compound & space group & case & functional & result \\
\hline
indium gallium aluminum oxide InGaAl2O6 & R3, rhombohedral & +0.5% biaxial strain in the (0001) plane & MACE-MPA-0 (machine-learned potential) & ΔE vs. the undeformed cell 0.699 meV per atom; average in-plane stress (tensile positive) 2.216 GPa \\
Zn$_8$S$_2$Se$_3$Te$_3$ & Pm & biaxially strained by -4.5% in the (001) plane, cell otherwise fixed & CHGNet 0.3.0+D3(BJ) (machine-learned potential) & ΔE vs. the undeformed cell 37.82 meV per atom; average in-plane stress (tensile positive) -6.107 GPa \\
tetradymite-type Sb$_2$SeTe$_2$ & - & +3% strain along the [11$\bar{2}$0] axis, no transverse cell relaxation & PBE+D3(BJ) & ΔE vs. the undeformed cell 6.671 meV per atom; axial stress under uniaxial loading (tensile positive) 2.367 GPa \\
KLi3GeO4 & P-1 & -1.5% biaxial strain in the (001) plane & PBEsol & ΔE vs. the undeformed cell 2.500 meV per atom; average in-plane stress (tensile positive) -2.036 GPa \\